{"formula": "clean Si(111)-2×2 with adatoms", "case": "band of the symmetric B-H stretch of BH2 bonded to Si (one mode per cell) at the reacting site after the step BH3(g) → BH2* + H* (at an adatom and the nearest rest atom (bare Si and bare Si)), 1.5 nm² per periodic cell", "xc": "DFT-PBEsol", "remark": "the product may have lower forms", "vibrational frequency in the harmonic approximation [cm^-1]": 2482}
{"formula": "(101)-oriented alpha-cristobalite SiO₂ with 4.9 Q3 Si-OH surface sites per nm²", "case": "band of the O-H stretch of OH bonded to Si (2 modes per cell) at the reacting site before the step O-H* + SiMe2(NMe2)2 → O-SiMe2(NMe2)* + HNMe2, 1.6 nm² per periodic cell", "xc": "r2SCAN+rVV10", "remark": "such values missed their lab check in r2SCAN+rVV10", "mean harmonic wavenumber weighted by IR intensity [cm^-1]": 3773, "0→1 transition wavenumber (Morse oscillator estimate) [cm^-1]": 3582, "harmonic band position after H → D exchange [cm^-1]": 2748}
{"formula": "hydroxylated (1̄11)-oriented monoclinic HfO₂ surface with 2.3 × 10¹⁴ terminal and 2.3 × 10¹⁴ bridging OH per cm²", "case": "band of the Hf-Cl stretch of Cl bonded to Hf (mixed with the skeletal bend at Hf bonded to seven O; 2 modes per cell) at the reacting site after the step O-HfCl3* + H2O → O-HfCl2(OH)* + HCl (earlier: HfCl4 binds at O-H and loses Cl as HCl), 1.3 nm² per periodic cell", "xc": "r2SCAN+rVV10", "remark": "such values missed their lab check in r2SCAN+rVV10; the product may have lower forms; less sure, as it couples to atoms that were held", "mean harmonic wavenumber weighted by IR intensity [cm^-1]": 359, "harmonic band position after H → D exchange [cm^-1]": 353}
{"formula": "β-Si₃N₄(0001) with NH₂ and NH coverages of 6.0 and 6.0 nm⁻²", "case": "band of the rock of CH3 bonded to Si (the highest in wavenumber of 3 such; 3 modes per cell) at the reacting site after the step N-H* + SiMe3Cl → N-SiMe3* + HCl, 1.5 nm² per periodic cell", "xc": "rev-vdW-DF2", "remark": "such values missed their lab check in r2SCAN+rVV10; the product may have lower forms", "mean harmonic wavenumber weighted by IR intensity [cm^-1]": 843}
{"formula": "α-Al₂O₃", "case": "Hᵢ-Mg(Al), charge +2, C1 symmetry, local vibrational mode: the highest of 3, mainly a stretch of O-H", "xc": "PBEsol at r2SCAN's lattice", "remark": "rough, as the stretch pulls hard on its neighbours", "vibrational frequency in the harmonic approximation [cm^-1]": 2848}